Computed values

C (Fd-3m), S on C's site next to S on C's site, charge +1, C2h symmetry
functional: PBEsol at r2SCAN's lattice
S–C separation averaged over 3 neighbouring C atoms around the defect's other S atom: 1.710 Å
interatomic distance d_S–C averaged over 3 C atoms adjacent to one member of the defect's S pair: 1.710 Å